DFT results

Au2CuSbSe4 (space group I-4, no. 82) by HSE06 (remark: doubtful: the cell and its end members may not have kept one structure) => mixing enthalpy with respect to I-42m Cu3SbSe4 and I-42m Au3SbSe4 -0.659 meV/atom
AuCu2SbSe4 (space group I-42m, no. 121) by vdW-DF2 (remark: doubtful: the cell and its end members may not have kept one structure) => mixing enthalpy with respect to I-42m Cu3SbSe4 and I-42m Au3SbSe4 4.249 meV/atom